DFT results

MgY2F8 (C2/m)
functional: r2SCAN meta-GGA
lowest optical phonon at the zone centre (negative if imaginary): 113.3 cm⁻¹